DFT results

Formula & Symmetry & Case & Functional & Remark & Result & lab value \\
\hline
rutile VO2 & P42/mnm & -1% uniaxial strain along [110] & DFT (PBEsol) & - & electronic density of states near the Fermi level (within about 0.2 eV) 0.496 states/eV per atom; spin polarisation of the electronic states near the Fermi level 84.72 %; maximum site-projected spin moment 0.870 μ_B; total energy per atom referenced to zero strain 1.439 meV per atom; uniaxial stress σ (positive in tension) -4.876 GPa & - \\
Sc4In2C & I4/mmm & - & DFT (PBEsol) & - & volume 20.8 Å³ per atom & - \\
ScMo2B6 & P6/mmm & - & HSE06 hybrid DFT & - & electronic density of states near the Fermi level (within about 0.2 eV) 0.358 states/eV per atom & - \\
MgAs2 & I4122 & - & SevenNet-0 (machine-learned potential) & - & arithmetic mean of the Voigt and Reuss shear moduli 9.09 GPa; isotropic Young's modulus in the Voigt–Reuss–Hill (VRH) scheme 24.78 GPa; C11 39.25 GPa; C12 25.95 GPa; C13 22.70 GPa; C33 50.38 GPa & - \\
LuTlS2 & R-3m & - & DFT-LDA & - & calculated band gap E_g 1.02 eV & - \\
NbGa & Cmcm & - & PBEsol+DMFT & - & largest persistent d-electron local moment in the paramagnet 0.000 μ_B; maximum equal-time d-shell moment 1.734 μ_B; quasiparticle mass renormalization 1.111 & - \\
In2Al4P5As & P3m1 & - & DD-RSH-CAM & - & calculated band gap E_g 2.08 eV & - \\
CdAlSbS & R3m & - & MACE-MPA-0+D3(BJ) (machine-learned potential) & - & arithmetic mean of the Voigt and Reuss shear moduli 16.33 GPa; isotropic Young's modulus in the Voigt–Reuss–Hill (VRH) scheme 44.45 GPa; C11 72.68 GPa; C12 40.02 GPa; C13 38.48 GPa; C33 105.3 GPa & - \\
SrMg2PtZn & I4mm & - & OFR2 & - & ΔH_f -0.50 eV atom⁻¹ & - \\
Ba2MoCuN & P4/mmm & - & DFT (PBEsol) & - & electronic density of states near the Fermi level (within about 0.2 eV) 0.716 states/eV per atom; spin polarisation of the electronic states near the Fermi level -35.85 %; arithmetic mean of the Voigt and Reuss shear moduli 25.60 GPa; isotropic Young's modulus in the Voigt–Reuss–Hill (VRH) scheme 66.29 GPa; C11 89.10 GPa; C12 9.97 GPa & - \\
In2CF2 & P-3m1 & - & DFT-LDA & - & volume 12.7 Å³ per atom & - \\
BaPtTe & P-6m2 & - & PET-OMat-S (machine-learned potential) & - & arithmetic mean of the Voigt and Reuss shear moduli 25.48 GPa; isotropic Young's modulus in the Voigt–Reuss–Hill (VRH) scheme 66.09 GPa; C11 112.4 GPa; C12 61.13 GPa; C13 24.87 GPa; C33 70.39 GPa & - \\
InAl2Sn & Fm-3m & - & r2SCAN meta-GGA & - & volume 21.9 Å³ per atom & - \\
PNO & Cc & ε_biax = +3% in the (001) plane & HSE06 hybrid DFT & - & longest N–neighbour distance in the first coordination sphere 1.551 Å; lattice strain Δd/d_0 of the (001) planes -1.587 % & - \\
CaMg2La & Fm-3m & - & DFT (PBEsol) & - & ΔH_f -0.10 eV atom⁻¹ & - \\
Hf2MgN & Cmcm & lattice parameters set to Hf2ZnN values & DFT (PBEsol) & - & electronic density of states near the Fermi level (within about 0.2 eV) 0.405 states/eV per atom & - \\
Nb2O5 & Pmmn & - & r2SCAN meta-GGA & without LO-TO splitting & highest-frequency Γ mode without LO–TO splitting 977 cm-1 & Nb2O5 (H, P2/m): highest zone-centre phonon = 995 cm⁻¹ (298 K) \\
MgZnInSn & P3m1 & - & optB86b-vdW & - & volume 24.4 Å³ per atom & - \\
HfZr2TiO8 & I-42m & ε_biax = +2% in the (001) plane & G0W0+BSE & - & electron–hole binding energy of the lowest direct excitonic state 0.563 eV; first bright exciton energy E_X 4.850 eV; index of refraction n at a wavelength of 589 nm accounting for electron-hole attraction 2.287 & - \\
CrB-type YGe & Cmcm & - & DFT (PBEsol) & - & bulk modulus 87 GPa & - \\
ZrTi3Pb2O4 & Amm2 & - & r2SCAN meta-GGA & - & electronic density of states near the Fermi level (within about 0.4 eV) 0.553 states/eV per atom; spin polarisation of the electronic states near the Fermi level 67.53 %; highest phonon frequency at q = 0 for the cell used in the calculation 613.0 cm-1; maximum site-projected spin moment 0.795 μ_B; mixing enthalpy with respect to I4/mmm Zr2PbO2 and I4/mmm Ti2PbO2 -0.994 meV per atom & - \\
AgInTe2O8 & C2/m & ε_biax = +3% in the (001) plane & r2SCANh & doubtful: it relaxed to a cell whose proportions differ from the given one's by over 8% & volume 16.3 Å³ per atom & - \\
InBPAs & Pmm2 & - & PET-OMAD-S (machine-learned potential) & without LO-TO splitting & highest-frequency Γ mode without LO–TO splitting 632 cm-1 & - \\
InGa5Se5S & Cm & at p = 2 GPa & r2SCAN+D3(BJ) & without LO-TO splitting & highest-frequency Γ mode without LO–TO splitting 341 cm-1 & - \\
CaZrHf2O7 & C2 & (001)-plane biaxial strain: +2%, cell clamped out of plane & LMBJ & - & calculated smallest direct gap 5.848 eV & - \\
K5AuI4 & I4/mmm & - & DFT (PBEsol) & - & arithmetic mean of the Voigt and Reuss shear moduli 5.97 GPa; isotropic Young's modulus in the Voigt–Reuss–Hill (VRH) scheme 15.41 GPa; C11 19.98 GPa; C12 13.39 GPa; C13 3.32 GPa & - \\
Cs2PbF2At2 & I4/mmm & at p = 1.5 GPa & r2SCAN meta-GGA & - & lowest optical-branch frequency at the BZ center (negative for an imaginary mode) -90.08 cm-1; average ε_∞ 4.122; orientationally averaged refractive index in the long-wavelength limit 2.030; Δn (n_e − n_o) 0.392 & - \\
TiNbWAl & P4mm & - & r2SCAN meta-GGA & - & density 8.864 g cm⁻³; average nearest-neighbour interatomic distance 2.756 Å; a-axis length 3.276 Å; unit cell dimension c 6.138 Å; average Nb-site bond length (14 nearest neighbors) 2.970 Å & - \\
antiperovskite Ni3ZnC & - & - & r2SCAN meta-GGA & - & a-axis length 3.732 Å; density 8.096 g cm⁻³; average nearest-neighbour interatomic distance 2.021 Å; mean separation ⟨d⟩ between nickel and its 2 closest neighbors 1.866 Å & - \\
HfSn2O6 & P-31m & lattice parameters set to HfPt2O6 values & HSE06 hybrid DFT & - & calculated band gap E_g 5.28 eV & - \\
K2Ca2IBr5 & P1 & - & PET-OMat-S (machine-learned potential) & - & polycrystalline transverse sound velocity 1.273 km/s; Debye temperature from elastic constants 125.6 K & - \\
K3ScCl6 & R-3 & +0.8% uniaxial strain along [0001] & HSE06 hybrid DFT & - & calculated smallest direct gap 5.889 eV; total energy per atom referenced to zero strain 0.114 meV per atom; uniaxial stress σ (positive in tension) 0.144 GPa & - \\